Calculated properties

An O atom (bonded to 2 Ga and 2 Zn; 3.25 Å from the defect) at an O vacancy (charge +2; the missing O was bonded to 4 Zn; nearest metals Zn at 2.1 Å, Zn at 2.6 Å, Zn at 2.8 Å, Zn at 2.9 Å and Ga at 3.5 Å) in amorphous In-Ga-Zn-O (In:Ga:Zn = 1:3:6) was studied in DFT-r2SCAN (remark: not checked against measurements; a learned potential made the glass; without the cell's charged background, about 0.2 eV higher per unit of positive charge; with the core hole its sign may differ), where its O 1s binding energy shift without final-state effects, relative to the O average in the defect-free film equals 0.57 eV and its O 1s binding energy shift in the initial-state approximation, relative to the same atom without the defect equals 0.21 eV.
Si2Cl6 adsorbed on bare Si0.5Ge0.5(100), with buckled dimers (p(2×2)) (coverage 0.82 per nm², reacted: split into Si2Cl5 (on Ge) and Cl (on Si), 1 Si-Cl bond opened) was studied in ωB97M-V//r²SCAN+rVV10 (remark: the same calculation in r2SCAN+rVV10 missed its lab check; one random arrangement of the alloy; other products may be lower), where its energy of reactive adsorption from the gas phase, negative for exothermic adsorption equals -2.78 eV.
Within DFT-HSE06, interstitial H near the interface of HfO2 on Ge(001) (5.3 Å into the Ge from interface 2, the lower (001) face of Ge against HfO2, bonded to 2 Ge at charge +1, bonded to 1 Ge at charge -1) (remark: one site in one model; this method missed its lab check) is found to have a one third of the trace of the 73Ge hyperfine tensor A, atom with the most spin, charge state 0 of -93.6 MHz.
Cleavage on the (100) plane of RuO2 [P4_2/mnm, no. 136] (rutile-type structure, cut between atomic planes 0.50 Å apart, with O outermost on both sides) was studied in DFT-r2SCAN (remark: alternating moments, which are left out, would lower it), where its unrelaxed E_sep (opening δ = 0.15 Å) equals 0.182 J/m^2, its unrelaxed E_sep (opening δ = 0.3 Å) equals 0.611 J/m^2, its unrelaxed E_sep (opening δ = 0.45 Å) equals 1.149 J/m^2, its unrelaxed E_sep (opening δ = 0.6 Å) equals 1.704 J/m^2, its unrelaxed E_sep (opening δ = 0.8 Å) equals 2.376 J/m^2 and its unrelaxed E_sep (opening δ = 1.05 Å) equals 3.038 J/m^2.
Within rev-vdW-DF2, the band of the bend of CH bonded to two C and two Mo (mixed with the C-C stretch of CH bonded to two C and two Mo; the 5th highest in wavenumber of 7 such; 2 modes per cell) at the reacting site after the step RuCp2 → Ru(C5H5)* + C5H5* on bare Mo(110) (1.1 nm² cell) (remark: not checked against measurements; the product may have lower forms) is found to have an integrated IR absorption intensity per cell, polarised along the surface normal of 0.6 km/mol.
Within LAK on r²SCAN geometries, a Ga atom (bonded to 4 O; 3.63 Å from the defect) at an O vacancy (charge 0; the missing O was bonded to 1 In and 2 Ga; nearest metals In at 1.7 Å, Ga at 1.8 Å, Ga at 2.8 Å, Ga at 3.1 Å and In at 3.3 Å) in amorphous indium-gallium oxide (1:2 In:Ga) (remark: such values missed their lab check; a learned potential made the glass; includes a lasting rearrangement of the glass) is found to have a ⁷¹Ga quadrupolar coupling constant C_Q of 18.3 MHz.
The etch step (*NH)SiF3 + H2O(g) → *NH2 + SiF3(OH)(g) (H2O breaking the last Si-N back bond) on α-cristobalite SiO2(101) surface with 4.9 single silanols/nm² (1.63 nm² cell) was studied in HSE06-D3(BJ)//r²SCAN+rVV10 (remark: not checked against measurements; the reference surface relaxed to a lower form), where its adsorption energy ΔE_ads of the unreacted species (more negative = more strongly bound) equals -0.67 eV, its reaction energy from separated reactants to separated products equals 0.05 eV, its ΔE on going from isolated reactants to isolated products at the preferred site among those tested equals -0.12 eV and its reaction energy from separated reactants to adsorbed products equals -0.97 eV.
Within r²SCAN + T-matrix, a La-for-Hf substitution (LaHf) in monoclinic HfO2 (charge -1) (remark: not checked against measurements; the defect's scattering is probably a little low; a charged defect's resonance can depend on the cell's size; the host's anharmonic force constants fit less well than usual) is found to have a f_res,min from the phonon scattering phase shifts, sharp or broad resonance of 6.6 THz.
Within r²SCAN with a full core hole, an O atom (neighbours In at 2.10 Å (which has 5 O), In at 2.17 Å (5 O), In at 2.26 Å (6 O), In at 2.35 Å (6 O); 2.31 Å from the defect) at an O vacancy (charge +2; the missing O was bonded to 2 In and 2 Ga; nearest metals In at 2.3 Å, Ga at 2.5 Å, In at 2.6 Å, Ga at 3.0 Å and Ga at 3.3 Å) in low-density amorphous InGaZnO4 (5.53 g/cm³) (1 eV broadening, energy scale calibrated to ZnO's measured peak) (remark: not checked against measurements; a learned potential made the glass) is found to have an oxygen K-edge photoabsorption cross section at peak 1 of 2 of 1.14 Mb and a σ_abs at O K-edge peak 2 of 2 of 0.71 Mb.
the dissociation of adsorbed HCHO to adsorbed HCO and H on Ru(0001) with 2.5 preadsorbed acetylacetonate ligands per nm² (1.59 nm² cell, acac: acetylacetonate) was studied in r²SCAN+rVV10//rev-vdW-DF2 (remark: not checked against measurements; an adsorbed state may be short-lived), where its ΔE of reaction with adsorbates at infinite separation equals -0.43 eV.
An Au-for-Ga substitution (AuGa) in GaP (charge -1, spin 1/2, about Cs symmetry, nucleus: P with 3 Ga at 2.33 to 2.35 Å and 1 Au at 2.42 Å, with the most spin) was studied in DD-PBE0 on HSE06 geometries, where its net spin within the atom's Voronoi cell equals 0.256 electrons.
Within PBE0-D3(BJ)//ωB97X-D3(BJ), the gas-phase dissociative ionization e⁻ + Y(NHMe)3 → Y(NHMe)2 + NHMe⁺ (rearranged) + 2 e⁻ (remark: not checked against measurements) is found to have a 0 K thermochemical limit for the reaction of 9.73 eV.
An O atom (bonded to 2 Ga and 1 Zn; 3.69 Å from the defect) at interstitial H (charge -1; as H on metal; nearest metals Ga at 1.6 Å, Zn at 1.8 Å, Zn at 3.0 Å, Ga at 3.4 Å and Ga at 3.4 Å) in amorphous gallium-zinc oxide (2:1 Ga:Zn) was studied in DFT-r2SCAN (remark: such values missed their lab check; a learned potential made the glass; usually not the lowest form at this charge), where its ¹⁷O NMR quadrupolar coupling parameter C_Q equals 5.26 MHz and its asymmetry parameter η of the electric field gradient tensor equals 0.89.
the reaction NiCp(NO)* → Ni(NO)* + (Cp)* on Ni-terminated δ-Ni2Si(100) (axes b < a < c) precovered with 7.6 H per nm² (1.05 nm² cell) was studied in harmonic transition-state theory on RPBE//rev-vdW-DF2 (remark: the barrier may be too high, as the path starts above the reactants' lowest state; the layer rearranges into a higher form than its reference, and a lower one may exist; may be too fast, as any rise to the separated fragments isn't counted), where its decadic logarithm of the reactive sticking coefficient at 300 °C in the absence of blocking by the layer equals -14.1.
Within DD-PBE0 on HSE06 geometries, a defect pair of a Cl-for-O substitution and a Mg-for-Zr substitution (ClO–MgZr) in monoclinic ZrO2 (charge -2, spin 1/2, on the O site with 3 Zr at a mean 2.09 Å, about C1 symmetry, nucleus: Zr with 7 O at 2.04 to 2.30 Å, 5.63 Å from the atom with the most spin) (remark: not checked against measurements) is found to have a ⁹¹Zr nuclear quadrupole coupling constant (NQCC) of -24.6 MHz.
An ordered monolayer of the phosphonic acid C12H24F3O3P (R-PO(OH)2 → RPO3H* + H*, R = 12,12,12-trifluorododecyl, H* on a surface anion) on clean rutile TiO2(110) (2.61 molecules per nm², 1 per cell) was studied in optB88-vdW on rev-vdW-DF2 geometries (remark: this kind of calculation missed its lab check; sensitive to the slab's thickness; such changes were mostly too negative), where its ΔWF upon coating (vacuum-level offset, band bending not included) equals -0.89 eV.
Within DFT-HSE06, B on Al's site next to Si on Al's site in wurtzite AlN [P63mc] (charge 0, spin 1/2, about C1 symmetry, nucleus: N with 1 B at 1.59 Å and 3 Al at 1.90 to 1.92 Å, 1.59 Å from the atom with the most spin) is found to have an isotropic part of the nitrogen-14 hyperfine tensor of 14.1 MHz, an axial part b of the ¹⁴N hyperfine interaction (A∥ = a_iso + 2b) of 1.98 MHz, an e²Qq/h (¹⁴N) of 1.41 MHz, a ηQ of 0.12, a net spin within the atom's Voronoi cell of 0.046 electrons and a s-projected spin magnetization within the atom's PAW sphere of 0.004 electrons.
Within DFT-r2SCAN, a defect pair of a Be-for-Ga substitution and a Ti-for-Ga substitution (BeGa–TiGa) in monoclinic Ga2O3 (in its lowest form at each charge) (remark: its two charges lie on unlike sites or axes; one charge would lose its carrier to a band; not checked against measurements) is found to have a (0/-) acceptor level above the valence band of 3.51 eV, a rate of change with pressure of ET − EV for the (0/-1) level of 18 meV/GPa and a pressure coefficient of EC − ε(0/-1) of 27 meV/GPa.
Within DFT-r2SCAN, an O atom (bonded to 2 In and 2 Zn; 3.89 Å from the defect) at an O vacancy holding one H (charge +1; as H on metal; the missing O was bonded to 3 In; nearest metals In at 2.1 Å, In at 2.3 Å, In at 2.5 Å, Zn at 3.4 Å and In at 3.5 Å) in amorphous In-Ga-Zn-O (In:Ga:Zn = 5:1:6) (remark: not checked against measurements; a learned potential made the glass; without the cell's charged background, about 0.2 eV higher per unit of positive charge; with the core hole its sign may differ) is found to have an O 1s binding energy shift without final-state effects, relative to the O average in the defect-free film of -0.25 eV and an O 1s binding energy shift in the initial-state approximation, relative to the same atom without the defect of 0.03 eV.
A Ni-for-Mg substitution (NiMg) in MgO (net spin 1 μB at charge +1 and 2 μB at charge 0) was studied in DD-r²SCAN (remark: such values missed their lab check), where its Eem for electron capture at q = +1 (vertical, if radiative) equals 5.51 eV, its vertical photoionization energy for electron emission from charge state 0 equals 8.45 eV, its vertical photoluminescence energy for hole capture at charge 0 equals 0.17 eV and its vertical absorption energy for exciting a valence band electron to the defect at charge +1 equals 3.11 eV.
Within harmonic transition-state theory on optB88-vdW//rev-vdW-DF2, the loss of one I atom from adsorbed CH3CH2I to the Ir(111) surface, leaving C2H5* and I*, at a CH2CHCH2 precoverage of 2.9 per nm² (1.03 nm² cell) (remark: the same calculation in rev-vdW-DF2 missed its lab check on clean surfaces' barriers; the program warned about an electronic state; the layer rearranges into a higher form than its reference, and a lower one may exist) is found to have a log10 of the forward rate constant in s⁻¹ at 200 °C of 7.1, a log10 of the forward rate constant in s⁻¹ at 300 °C of 8.2, a log10 of the forward rate constant in s⁻¹ at 400 °C of 9.0 and a log10 of the reverse reaction rate per site in s⁻¹ at unit coverages and 300 °C of -1.7.
Within RPBE on r²SCAN geometries, the recoil ejection of Cl from the surface of hydroxylated α-Al2O3(0001), with 15.3 bridging OH per nm², then modified (added HCl: 0.7 per nm²) (kick along the outward normal to the Cl atom, which has no covalent bonds to the surface and is outermost, 1.37 nm² cell at 0 K) (remark: not checked against measurements; it's an ion on the surface but leaves neutral, so this includes moving an electron) is found to have an energy cost of removing a neutral chlorine atom with all atomic positions fixed of 5.24 eV.
Within r²SCAN molecular dynamics, the recoil ejection of SiCl2 from the surface of p(2×2)-reconstructed Si(100) slab (initially adsorbate-free, tilted dimers) with Cl added at a surface density of 8.5 nm⁻² (kick along the outward normal to the group SiCl2 as a whole, which has 2 Si-Si bonds to the surface and whose Si lies 3.57 Å below the highest atom, 1.18 nm² cell at 0 K, one trajectory after a recoil of 6.226 eV) is found to have a potential energy change ΔV at 401.81 fs along the trajectory of 4.59 eV, a potential energy change ΔV at 489.25 fs along the trajectory of 4.47 eV and a potential energy change ΔV at 572.72 fs along the trajectory of 4.54 eV.
Within rev-vdW-DF2, TiO(CH3CH(CH3)O)3 adsorbed on N/Ti-terminated TiN(100) is found to have a smallest bond length between Ti of the adsorbate and N of the surface of 1.90 Å, a shortest Ti_ads–Ti_surf distance of 2.80 Å, a smallest bond length between O of the adsorbate and Ti of the surface of 1.89 Å, an intramolecular C–C bond length of the adsorbed species of 1.53 Å, a longest Ti-O bond length in the adsorbate of 2.06 Å and a longest C-O bond length in the adsorbate of 1.43 Å.
Within DFT-PBEsol, randomly placed Cr atoms on Ti sites in TiSi2 [Fddd] (11.9 per 100 lattice sites, or 36% of the Ti sites, begun with parallel moments) is found to have a site-averaged absolute magnetic moment of 0.00 μB and a max. abs. site magnetic moment of 0.06 μB.
A Nb-for-Sn substitution (NbSn) in rutile SnO2 [P4_2/mnm, no. 136] (in its lowest form at each charge) was studied in DFT-HSE06 (remark: not checked against measurements), where its relaxation volume for q = +1, EF at the VBM equals -2.5 Å3, its V_rel (q = +1, EF = CBM) equals 6.3 Å3, its rate of change of the formation energy with equibiaxial tensile strain in (001), charge +1, Fermi level at the top of the valence band equals 32 meV/% and its first derivative of the defect formation energy with respect to tensile strain, [100] uniaxial stress, q = +1, Fermi level pinned at the top of the valence band equals 7 meV/%.
An O atom (bonded to 2 Ga and 1 Zn; 3.49 Å from the defect) at an O vacancy holding one H (charge -1; as H on metal; the missing O was bonded to 1 Ga and 3 Zn; nearest metals Zn at 1.6 Å, Zn at 2.2 Å, Zn at 2.2 Å, Ga at 2.3 Å and Zn at 3.3 Å) in amorphous gallium-zinc oxide (1:5 Ga:Zn) was studied in LAK on r²SCAN geometries (remark: such values missed their lab check; a learned potential made the glass; it may ionize in a larger cell; metals trap two of the electrons, and in HSE06 such forms are almost never as stable as charge +1), where its ¹⁷O NMR quadrupolar coupling parameter C_Q equals 4.35 MHz.
The reaction BaH* + F* + SiH4(g) → BaH2* + SiH3F(g) at a top Ba atom (originally bonded to 7 F) on (111) facet of BaF2 (1.48 nm² cell) was studied in rev-vdW-DF2//r²SCAN+rVV10 (remark: not checked against measurements), where its ligand-uptake reaction energy equals 1.36 eV.
Within DFT-HSE06, a defect pair of a B-for-Si substitution and a native C interstitial (B_{Si}–C_{i}) in 4H-SiC [P6_3mc, no. 186] (in its lowest form at each charge) (remark: not checked against measurements) is found to have a ΔE^f (q = 0, hydrostatic, ΔV/V0 = -1.5%) of 59 meV, a ΔE^f (q = 0, hydrostatic, ΔV/V0 = +1.5%) of -59 meV, a ΔE_form (-2% biaxial strain, (001) plane, q = 0) of 119 meV, a ΔE_form (+2% biaxial strain, (001) plane, q = 0) of -203 meV, a change in defect formation energy at -1% strain under uniaxial stress along [100] for charge state 0, most favorable orientation of -97 meV and a change in defect formation energy at +1% strain under uniaxial stress along [100] for charge state 0, most favorable orientation of -103 meV.
Within PBEsol on rescaled r²SCAN geometries, a free-standing 1.09 nm thick (112) film of NbP [I4_1md, no. 109] (10 atomic layers, unlike faces with the top one Nb-terminated, with 3.4 H atoms/nm² adsorbed in an ordered layer on the top face) (remark: functionals differ widely on its moments) is found to have a highest atom-resolved magnetic moment of 0.00 μB.
the arsenic vacancy near the interface between Al2O3 and Ga-terminated GaAs(001) (1.7 Å into the GaAs from interface 1, the upper cation-terminated (001) face of GaAs against Al2O3) was studied in TASK (remark: one site in one model; a metastable level in HSE06; the defect moves or rebonds away from this site; the same calculation in HSE06 missed its lab check), where its defect transition level (-2/-3) above EV of GaAs equals 0.57 eV.
the gas-phase dissociative electron attachment e⁻ + Zr(OEt)2 → Zr(OEt) + OEt⁻ was studied in CCSD(T)//ωB97X-D3(BJ) (remark: not checked against measurements; a ground state's spin is unsure), where its 0 K thermochemical limit for the reaction equals 3.28 eV.